When Nb3C2 (R-3m, rhombohedral) (spin-orbit: if heavy) is calculated with phonons alone in r²SCAN, at 300 K, the phonon-limited resistivity at 300 K is 17.07 μΩ cm and the mean free path of electrons at 300 K is 7.6 nm. We ran phonons alone in r²SCAN, at 300 K on Zn2MgY (Fm-3m, cubic) (spin-orbit: if heavy) and found that its phonon-limited resistivity at 300 K is 11.40 μΩ cm and its mean free path of electrons at 300 K in r2SCAN, with any correction for spin-orbit coupling is 12.2 nm. When Sc3MgRu4 (Im-3m) (spin-orbit: if heavy) is calculated with phonons alone in r²SCAN, at 300 K, the phonon-limited resistivity at 300 K is 18.57 μΩ cm and the mean free path of electrons at 300 K is 4.1 nm. We ran the Boltzmann equation for a metal (on r²SCAN's electron-phonon coupling, with PBEsol's spin-orbit correction) on TaHfN (P3m1, trigonal) (spin-orbit: if heavy) and found that its phonon-limited resistivity at 300 K is 21.64 μΩ cm, its phonon-limited resistivity at 300 K along the best direction in r2SCAN, with any correction for spin-orbit coupling is 15.60 μΩ cm, its ratio of the highest to the lowest resistivity by direction in r2SCAN, with any correction for spin-orbit coupling is 1.72, its mean free path of electrons at 300 K in r2SCAN, with any correction for spin-orbit coupling is 13.8 nm, its Drude lifetime of the electrons at 300 K in r2SCAN, with any correction for spin-orbit coupling is 20.1 fs and its resistivity at 300 K of a square wire 8 nm wide in r2SCAN, with any correction for spin-orbit coupling is 42.3 μΩ cm.